Computed values

crystal	symmetry	system	theory	result
ZnO	F-43m	+3.38% shear strain between [001] and [110]	r²SCAN	strain-induced change in total energy 2.912 meV per atom; shear stress σs 2.232 GPa
SnLi₂O₃	Cmmm, #65	uniaxial strain ∥ [100]: +1.2%	r²SCAN	strain-induced change in total energy 1.154 meV per atom; stress along the uniaxial loading direction (positive for tension) 2.927 GPa
Al₂GaScN₄	R3m, #160	biaxial ε∥ = +0.75%, (0001) plane	GGA-PBEsol	strain-induced change in total energy 1.426 meV per atom; mean biaxial stress (tension positive) 2.861 GPa
Zr₃S₂Se₄	P-3m1, #164	biaxial ε∥ = -2%, (0001) plane	LDA	strain-induced change in total energy 7.275 meV per atom; mean biaxial stress (tension positive) -2.489 GPa
Mg3Zn3S2Se4	Cm	+2% uniaxial strain along [010]	MACE-MPA-0 (machine-learned potential)	strain-induced change in total energy 1.666 meV per atom; stress along the uniaxial loading direction (positive for tension) 1.088 GPa
Al₂CuAgO₄	P-6m2, #187	biaxial ε∥ = -0.5%, (0001) plane	rMS-RPBEl	strain-induced change in total energy 0.729 meV per atom; mean biaxial stress (tension positive) -1.735 GPa
Zn₃HgSe₂Te₂	R3m, #160	uniaxial strain ∥ [1-100]: +2%	MACE-MPA-0 (machine-learned potential)	strain-induced change in total energy 1.729 meV per atom; stress along the uniaxial loading direction (positive for tension) 0.986 GPa
Sn₂CdI₆	C2/m, #12	uniaxial ε_[100] = +1%, ε⊥ = 0	r2SCAN+rVV10	strain-induced change in total energy 0.232 meV per atom; stress along the uniaxial loading direction (positive for tension) 0.183 GPa
Na₃HF₂	Immm, #71	uniaxial strain ∥ [001]: +1.6%	SevenNet-0 (machine-learned potential)	strain-induced change in total energy 0.587 meV per atom; stress along the uniaxial loading direction (positive for tension) 0.874 GPa
Ru₂SrO₆	P-31m, #162	+2.25% shear, axes [1-100] and [0001]	optB88-vdW	strain-induced change in total energy 0.800 meV per atom; shear stress σs 0.879 GPa
KRb₂TeH	P4/mmm, #123	uniaxial strain ∥ [100]: +2%	GGA-PBEsol	strain-induced change in total energy 1.277 meV per atom; stress along the uniaxial loading direction (positive for tension) 0.617 GPa
L12 Pd₃Ti	-	uniaxial strain ∥ [111]: +3%	GGA-PBEsol	strain-induced change in total energy 12.07 meV per atom; stress along the uniaxial loading direction (positive for tension) 8.747 GPa